DFT results

Formula  Space group  System  Functional  Remark  Result
wurtzite AlN  P63mc  C on N's site, neutral, 1 unpaired electron, 1e20 defects/cm³  r2SCAN + T-matrix and Boltzmann transport  this method missed its lab check; leaves out scattering by the defect's spin or reorientation  mean phonon-defect scattering rate τ⁻¹ at 2 THz from the mass perturbation V<sub>M</sub> alone 0.00060 ns⁻¹; mean phonon-defect scattering rate τ⁻¹ at 3 THz from the mass perturbation V<sub>M</sub> alone 0.0030 ns⁻¹; mean phonon-defect scattering rate τ⁻¹ at 4 THz from the mass perturbation V<sub>M</sub> alone 0.0094 ns⁻¹; mean phonon-defect scattering rate τ⁻¹ at 6 THz from the mass perturbation V<sub>M</sub> alone 0.051 ns⁻¹; mean phonon-defect scattering rate τ⁻¹ at 8 THz from the mass perturbation V<sub>M</sub> alone 0.25 ns⁻¹; mean phonon-defect scattering rate τ⁻¹ at 12 THz from the mass perturbation V<sub>M</sub> alone 0.16 ns⁻¹
reaction Mo((CH3)3CN)2(N(CH3)2)N* → Mo((CH3)3CN)2N* + N(CH3)2* on Mo/N-terminated β-Mo2N(001)  -  -  rev-vdW-DF2  this method missed its lab check; the program warned about an electronic state  activation energy from the adsorbed reactant 0.74 eV
the gas-phase dissociative electron attachment e⁻ + BH(OH) → BH⁻ + OH  -  -  B2GP-PLYP-D3(BJ)//ωB97X-D3(BJ)  not checked against measurements  thermochemical threshold E<sub>th</sub>(0 K) 5.52 eV
reaction Ta((CH3)3CN)(N(CH3)2)3(NH2)* → Ta((CH3)3CN)(N(CH3)2)2(NH2)* + N(CH3)2* on N-terminated ε-TaN(10-11)  -  -  rev-vdW-DF2  this method missed its lab check  activation energy from the adsorbed reactant 0.60 eV